Simulation summary

formula, case, functional, remark, "Ga 1s binding energy shift in the initial-state approximation, relative to the Ga mean in the pristine film [eV]", initial-state chemical shift of the Ga 1s XPS binding energy from the same atom's defect-free value [eV]
a-InGaZnO4 at a low density of 5.53 g/cm³, "Ga atom (bonded to 4 O; 3.55 Å from the defect) at interstitial H (charge -1; as H on metal; nearest metals In at 1.8 Å, In at 2.1 Å, Zn at 2.9 Å, In at 3.4 Å and In at 3.5 Å)", DFT-r2SCAN, "not checked against measurements; a learned potential made the glass; usually not the lowest form at this charge; without the cell's charged background, about 0.2 eV higher per unit of positive charge; with the core hole its sign may differ", -0.44, -0.07